First-principles data

Au$_2$Rh$_3$IrLa$_4$ (Cm, No. 8), ε_[100] = +0.75%, uniaxial / r²SCAN / maximum first-shell La–neighbour separation r$_{max}$ 3.483 Å / ⟨ε$_⊥$⟩ -0.264 %
Ni$_2$YLaGe$_4$ (Amm2, No. 38) / r²SCAN / maximum first-shell La–neighbour separation r$_{max}$ 3.550 Å